cassiterite (SnO$_2$), Sb dopant on a Sn site next to an In dopant on a Sn site, charge +1, spin 1/2, about Cs symmetry, nucleus: Sn with 6 O at 2.01 to 2.17 Å, 2.17 Å from the atom with the most spin by r2SCAN on HSE06 geometries (remark: the isotropic part lacks core polarization) => ¹¹⁹Sn isotropic hyperfine parameter 120 MHz, anisotropic part (A∥ − a)/2 of the ¹¹⁹Sn hyperfine interaction 4.84 MHz